rev-vdW-DF2 run on SnAsI in Pnma finished: average volume per atom = 33.9 Å³/atom
r2SCAN meta-GGA run on ThScB4 in P6/mmm finished: ρ(300 K) = 14.1 micro-ohm cm
DFT (PBEsol) run on Ni2BaSb2 in I4/mmm finished: average volume per atom = 21.9 Å³/atom
r2SCAN meta-GGA run on AlCu3Li4P4 in P-43m finished: ρ = 3.56 g/cc, signed distance to the hull of all other phases (positive above) = 75 meV atom⁻¹, cohesive energy = 3.44 eV/atom, Fermi-level density of states = 0.35 per eV per atom
DFT (PBEsol) run on ZrReBe in Pnma finished: net magnetization = 0.00 Bohr magnetons per atom
optB88-vdW run on rhombohedral Bi2Te3 in R-3m finished: ρ = 7.39 g/cc; vs experiment: density = 7.642 g/cm³ (tellurobismuthite)
r2SCAN+rVV10 run on CrTe2I in Cmcm finished: ρ = 5.68 g/cc, signed distance to the hull of all other phases (positive above) = 13 meV atom⁻¹, cohesive energy = 2.95 eV/atom
HSE06 hybrid DFT run on LiSbSe2 in Fdd2 finished: net magnetization = 0.00 Bohr magnetons per atom
r2SCAN meta-GGA run on mercuric tellurite in Aem2 finished: electronic part of the relative permittivity (ε_el) = 5.77
linear response in PBEsol run on La4N3 in Pm-3m finished: electron-phonon mass enhancement parameter λ = 0.59
the learned potential PET-MAD, at its own relaxed structure and not DFT's run on Cu2F in P-3m1 finished: V_0 (MLIP-relaxed structure) = 10.75 Å³/atom, formation energy from a machine learning potential at its own optimized geometries = -0.774 eV/atom, formation energy with respect to competing phases, with relaxations and energies from the same ML interatomic potential = 76 meV atom⁻¹
an independent-particle absorption spectrum (r2SCAN+rVV10, shifted to G0W0's gap) run on Nb2TeSI2 in Imm2, gap: G0W0, wavelength: 1064, thickness: 500 (remark: on G0W0's gap) finished: α(1064 nm) = 2.65 per μm, theoretical maximum solar cell efficiency for a film 500 nm thick = 19.7 %, index of refraction n for 1064 nm light = 2.95, birefringence at 1064 nm = 0.669
r2SCAN meta-GGA run on V2BaTl4O8 in Cmc21 finished: average volume per atom = 19.8 Å³/atom
r2SCAN meta-GGA run on Mg6ScCaB4 in P3m1, wavelength: 700, thickness: 10 finished: minimum principal-axis plasma energy ħω_p,min = 3.01 eV, second-highest principal plasma energy divided by the highest = 1, R at 700 nm = 82 %, plasmonic quality factor −ε_1/ε_2 at 700 nm = 1.32, color coordinate L* = 90, CIE a* = 2
r2SCAN meta-GGA run on YHSe in P-6m2 finished: net magnetization = 0.00 Bohr magnetons per atom
r2SCAN+D4 run on As4Te5I2 in R-3m finished: average volume per atom = 30.8 Å³/atom
Boltzmann equation in r2SCAN+rVV10 run on Y2O2IBr in P4mm, temperature: 300 finished: Tr(κ_L)/3 at 300 K from DFT (r2SCAN) and the Boltzmann transport equation = 5.18 W m-1 K-1, r2SCAN BTE phonon thermal conductivity κ_ph in the direction of poorest heat conduction at 300 K = 0.68 W m-1 K-1, κ_L,max/κ_L,min (r2SCAN+vdW, 300 K) = 11.0, mean phonon Γ/ω (r2SCAN+vdW, 300 K) = 1.8 %, proportion of κ_L due to wave-like phonon tunnelling at 300 K (Boltzmann equation, r2SCAN) = 2 %
r2SCAN meta-GGA run on Hg2BiF5 in P21/m finished: average volume per atom = 17.6 Å³/atom
r2SCAN+rVV10 run on manganic chloride in R3 finished: maximum local moment m_max = 4.36 μ_B, magnetization = 0.00 T, min(E_non-FM) − E_FM = -2 meV per magnetic atom
HSE06 hybrid DFT run on gallium monosulfide in C2/m finished: calculated bandgap = 2.70 eV; vs experiment: GaS (β): band gap = 2.5 eV (indirect)
r2SCAN meta-GGA run on Ra5Ge3 in I4/mcm finished: v_F (rms) = 3.92 10⁵ m/s
HSE06 hybrid DFT run on NbCuBr3Cl3 in R3 finished: calculated smallest direct band-gap energy E_g,dir = 1.56 eV
DFT (PBEsol) run on CaMgZr2N4 in R-3m (remark: without LO-TO splitting) finished: highest phonon wavenumber at q = 0 (without LO–TO splitting) = 631 cm⁻¹
r2SCAN meta-GGA run on LaH3 in Fm-3m finished: ρ = 5.45 g/cc, signed distance to the hull of all other phases (positive above) = -30 meV atom⁻¹; vs experiment: density = 5.36 g/cm³ (cubic, 298 K)
r2SCAN+rVV10 run on Tl2Ni2Te3 in I4/mmm finished: average volume per atom = 25.7 Å³/atom
r2SCAN meta-GGA run on Ta4ScC5 in I4/m finished: net magnetization = 0.00 Bohr magnetons per atom
r2SCAN with spin-orbit coupling run on MgIn2Te4 in I-42m finished: r2SCAN spin splitting at the valence band maximum = 1 meV, r2SCAN-calculated Rashba SOC parameter α of the VB edge = 0.18 eV Å, r2SCAN spin splitting at the conduction band minimum = 2 meV, r2SCAN Rashba coefficient α_R at the CBM = 0.25 eV Å, proportion of conduction band edge spin polarization along one axis, r2SCAN meta-GGA = 50 %
r2SCAN meta-GGA run on SrPbF6 in R-3 finished: highest Γ-point phonon frequency without LO–TO splitting = 520 cm⁻¹, frequency of the most intense Raman mode in the 120–400 cm⁻¹ range = 221 cm⁻¹, Raman efficiency of the most intense line between 120 and 400 cm⁻¹ = 76.2 10⁻⁹ per cm and steradian, Raman efficiency summed over all non-longitudinal modes between 120 and 400 cm⁻¹ = 145.0 10⁻⁹ per cm and steradian, Raman area ratio A_peak/A_total (strongest peak within 120–400 cm⁻¹ over full spectrum) = 16 %
r2SCAN meta-GGA run on MgSn4O8B2 in P-4 finished: calculated Kane energy E_P of the lowest direct interband transition = 0.32 eV
PBEsol, quasi-harmonic to first order run on HgSrNa2Sb2 in P3m1 finished: average linear thermal expansion coefficient at 300 K (PBEsol) = 24.7 ×10⁻⁶ K⁻¹, GGA-PBEsol mean Grüneisen coefficient at 300 K = 1.63, PBEsol thermal pressure coefficient at 300 K = 2.39 MPa/K
r2SCAN meta-GGA run on PbB2H8 in P-3m1 finished: average volume per atom = 10.9 Å³/atom
DD-r2SCANH with spin-orbit coupling run on rock-salt caesium chloride finished: calculated bandgap = 8.37 eV; vs experiment: CsCl (Pm-3m): band gap = 8.2 eV